Simulation summary

| Crystal | Space group | Case | Functional | Remark | Result |
|---|---|---|---|---|---|
| MgCu$_{2}$Se$_{2}$ | R$\bar{3}$m | - | PBEsol | - | formation energy -0.52 eV per atom |
| davemaoite (CaSiO$_{3}$) | Pm$\bar{3}$m | +2% uniaxial deformation along [001] | rigid-ion Morse (force field) | without LO-TO splitting | highest zone-center phonon 826 cm⁻¹ |
| Sc$_{4}$SiSe$_{3}$ | I4/mmm | -2% uniaxial deformation along [100] | PET-OMAD-S (machine-learned potential) | without LO-TO splitting | highest zone-center phonon 368 cm⁻¹ |
| Ta$_{3}$Mo$_{2}$ | I4/mmm | - | PBEsol | - | density of states within about 0.2 eV of the Fermi level 0.877 states/eV per atom; Drude plasma energy (mean over directions) 7.267 eV; Drude plasma energy (in the basal plane) 7.673 eV; Drude plasma energy (along c) 6.380 eV; resistivity times mean free path, ρλ (mean over directions) 6.675 10⁻¹⁶ Ω m²; resistivity times mean free path, ρλ (in the basal plane) 5.888 10⁻¹⁶ Ω m² |
| HgF2 | Fm-3m | - | SOGGA | - | computed band gap 0.76 eV |
| SrNb$_{2}$O$_{6}$ | C2/m | - | PBEsol | - | elastic Debye temperature 427.0 K |
| CsRbAsBr5 | Imm2 | - | r2SCAN+D3(BJ) | - | formation energy -1.46 eV per atom |
| Ag$_{2}$CdSiSe$_{4}$ | Pmn2$_{1}$ | - | sX-LDA | - | computed band gap 1.25 eV |
| VCrNi$_{10}$ | C2/m | - | PBEsol | - | mean distance from Cr to its 12 nearest neighbours 2.449 Å; mean distance from V to its 12 nearest neighbours 2.454 Å |
| Ba2AgCu | P4/mmm | - | PET-MAD-S 1.6 (machine-learned potential) | - | shear modulus (Hill average) 12.43 GPa; Young's modulus (Hill average) 32.85 GPa; elastic constant C11 48.16 GPa; elastic constant C12 21.45 GPa; elastic constant C13 22.23 GPa; elastic constant C33 48.05 GPa |
| InIBr$_{2}$ | Cm | - | r2SCAN+D3(BJ) | - | computed band gap 2.45 eV |
| ScZr$_{2}$Al$_{6}$ | P6/mmm | - | HISS | - | density of states within about 0.2 eV of the Fermi level 0.286 states/eV per atom |
| Ti2AlC | R-3m | - | PET-OMat-S (machine-learned potential) | - | volume 14.1 Å³ per atom |
| Nb2AgC | P63/mmc | - | HSE06 | - | bulk modulus 158 GPa |
| VPt | P21/m | on the lattice of VNi | HSE06 | - | computed band gap 0.00 eV |
| HfSnSe2Te2 | C2/m | - | r2SCAN | - | density of states within about 0.4 eV of the Fermi level 0.154 states/eV per atom |